Simulation summary

cubic Y4P3S in Pm-3m, No. 221 by PET-OMAD-S (machine-learned potential) => Hill shear modulus 58.39 GPa, E_VRH 145.9 GPa, highest Γ-point phonon frequency of the simulation cell 289.0 1/cm, energy of mixing ΔE_mix (reference states: YS and YP, both in space group Fm-3m) -52.52 meV per atom, VRH Poisson's ratio 0.250, longitudinal wave speed c_L in a polycrystal 6.153 km s⁻¹
hexagonal close-packed Lu by DFT (PBEsol) => intrinsic resistivity at 300 K 38.1 μΩ·cm [observed: resistivity = 59 μΩ cm (298 K)]